DFT results

reconstructed OH-terminated amorphous Al2O3 after addition of HF at 0.9 per nm², recoil ejection of AlF(OH) from the surface, single trajectory, recoil energy 16.22 eV, whole AlF(OH) group kicked along the outward surface normal, 2 Al–O bonds to the surface, group's Al atom 2.05 Å below the topmost atom, 1.11 nm² cell, 0 K | r2SCAN molecular dynamics (remark: a learned potential made the glass) | outward normal displacement Δz of AlF(OH) at 7.7 fs: 0.530 angstrom | outward normal displacement Δz of AlF(OH) at 15.67 fs: 1.05 angstrom | outward normal displacement Δz of AlF(OH) at 24.06 fs: 1.54 angstrom | outward normal displacement Δz of AlF(OH) at 32.89 fs: 2.02 angstrom | outward normal displacement Δz of AlF(OH) at 43.39 fs: 2.52 angstrom | outward normal displacement Δz of AlF(OH) at 55.39 fs: 3.03 angstrom